Task: estimate the r²SCAN+rVV10 result for Tl4PbSe3 in I4/mcm, No. 140.
Answer: shear modulus 18 GPa and modulus of elasticity 48 GPa

Q: What does r²SCAN+rVV10 give for Pd3Ge2 in Cmcm, No. 63?
A: The magnetic moment is 0.0 μ_B/atom.

Q: What does r²SCAN give for the (11-20) surface of ZrFe6Ge6 in P6/mmm, No. 191?
A: The E_vac − EF is 4.1 eV.

Q: What does HSE06 give for K2Ce2S5 in Cmce, No. 64?
A: The calculated electronic band gap is 1.5 eV.

Q: What does r²SCAN+rVV10 give for MgB2O4 in C2/c, No. 15?
A: The wavenumber of the softest optical phonon is 236 cm⁻¹, the highest Γ-point phonon frequency including LO–TO splitting is 1295 cm⁻¹, the total hyperbolic bandwidth is 521 cm⁻¹ and the lowest polar phonon frequency is 280 cm⁻¹.

Task: estimate the r²SCAN+rVV10 result for the (14-50) surface of Ca3Au4 in R-3, No. 148.
Answer: E_vac − EF 3.2 eV

Task: estimate the r²SCAN+U result for MgFeGaO4 in Imma, No. 74.
Answer: density 4.78 g cm⁻³ and energy above the lowest-energy combination of other phases 38 meV atom⁻¹

Task: estimate the r²SCAN+rVV10 result for rhodplumsite (Rh3Pb2S2).
Answer: density 9.96 g cm⁻³, energy above the lowest-energy combination of other phases -59 meV atom⁻¹, E_coh per atom 4.70 eV atom⁻¹ and DOS at the Fermi level 0.50 per eV per atom
As measured, it has a density of 9.85 g/cm³ (rhodplumsite).

Task: estimate the r²SCAN result for the (001) surface of MgCoNi in Imma, No. 74.
Answer: E_vac − EF 4.0 eV

Q: What does r²SCAN+rVV10 give for AcVO4 in P21/c, No. 14?
A: The calculated electronic band gap is 4.1 eV.

Task: estimate the r²SCAN+rVV10 result for Sr4Se3S in Pm-3m (temperature: 300, grain: 20).
Answer: lattice thermal conductivity along the c axis at room temperature (BTE, r2SCAN) 9.89 W/mK

Task: estimate the phonons alone in r²SCAN, at 300 K result for LaCuGe2 in Cmcm, No. 63.
Answer: electron mean free path at room temperature 7.5 nm and phonon-limited electrical resistivity at room temperature 36.39 μΩ·cm